| compound | symmetry | method | result |
|---|---|---|---|
| Na3PuV2S6 | C2/m | r²SCAN | mean Bader basin volume (Na) 9.0 Å³; mean Bader basin volume (Pu) 18.7 Å³; mean Bader basin volume (V) 10.4 Å³; mean Bader basin volume (S) 28.2 Å³ |
| C7H4NO4Rh | P21/c | r2SCAN+rVV10 | mean Bader basin volume (N) 9.3 Å³; mean Bader basin volume (H) 5.9 Å³; mean Bader basin volume (Rh) 17.8 Å³; mean Bader basin volume (C) 9.9 Å³; mean Bader basin volume (O) 16.8 Å³ |
| CsK₂Mo₃F₁₂ | R3̄m, rhombohedral | r2SCAN+U | mean Bader basin volume (Cs) 32.0 Å³; mean Bader basin volume (K) 22.8 Å³; mean Bader basin volume (Mo) 12.9 Å³; mean Bader basin volume (F) 16.6 Å³ |
| CsTaTeO₆ | P312, trigonal | r²SCAN | mean Bader basin volume (Cs) 37.2 Å³; mean Bader basin volume (Ta) 9.3 Å³; mean Bader basin volume (Te) 8.8 Å³; mean Bader basin volume (O) 16.5 Å³ |
| KLiSr2Cl6 | R3 | r2SCAN+rVV10 | mean Bader basin volume (K) 20.4 Å³; mean Bader basin volume (Li) 4.0 Å³; mean Bader basin volume (Sr) 19.2 Å³; mean Bader basin volume (Cl) 36.7 Å³ |
| Cr₄Rh₃Pt | Pmma, orthorhombic | r²SCAN | mean Bader basin volume (Cr) 10.3 Å³; mean Bader basin volume (Rh) 16.7 Å³; mean Bader basin volume (Pt) 18.9 Å³ |
| Ba₃Al₂Sn₂ | Immm, orthorhombic | r²SCAN | mean Bader basin volume (Ba) 32.5 Å³; mean Bader basin volume (Al) 25.7 Å³; mean Bader basin volume (Sn) 51.9 Å³ |
| ScZr | Pmmn, orthorhombic | r²SCAN | mean Bader basin volume (Sc) 15.8 Å³; mean Bader basin volume (Zr) 32.2 Å³ |
| Sc₂HfPt₃ | Immm, orthorhombic | r²SCAN | mean Bader basin volume (Sc) 10.8 Å³; mean Bader basin volume (Hf) 12.1 Å³; mean Bader basin volume (Pt) 25.9 Å³ |
| RbTl₂InCl₄ | P2/m, monoclinic | r2SCAN+rVV10 | mean Bader basin volume (Rb) 27.6 Å³; mean Bader basin volume (Tl) 32.6 Å³; mean Bader basin volume (In) 31.8 Å³; mean Bader basin volume (Cl) 34.2 Å³ |
| V₂FeCo | P4/mmm, tetragonal | r²SCAN | mean Bader basin volume (V) 10.2 Å³; mean Bader basin volume (Fe) 14.1 Å³; mean Bader basin volume (Co) 14.0 Å³ |
| RaRuCl₆ | C2/c, monoclinic | r2SCAN+rVV10 | mean Bader basin volume (Ra) 28.9 Å³; mean Bader basin volume (Ru) 12.5 Å³; mean Bader basin volume (Cl) 29.7 Å³ |
| MgRhTeO₆ | P3̄1c, trigonal | r²SCAN | mean Bader basin volume (Mg) 5.0 Å³; mean Bader basin volume (Rh) 10.8 Å³; mean Bader basin volume (Te) 8.7 Å³; mean Bader basin volume (O) 12.7 Å³ |
| MgCoIr | Imma, orthorhombic | r²SCAN | mean Bader basin volume (Mg) 5.7 Å³; mean Bader basin volume (Co) 14.0 Å³; mean Bader basin volume (Ir) 24.8 Å³ |
| CsPdF₃ | Pm3̄m, cubic | r²SCAN | mean Bader basin volume (Cs) 29.7 Å³; mean Bader basin volume (Pd) 14.3 Å³; mean Bader basin volume (F) 13.2 Å³ |
| Sc₃Ni₃Ga | Cmcm, orthorhombic | r²SCAN | mean Bader basin volume (Sc) 11.6 Å³; mean Bader basin volume (Ni) 19.5 Å³; mean Bader basin volume (Ga) 18.7 Å³ |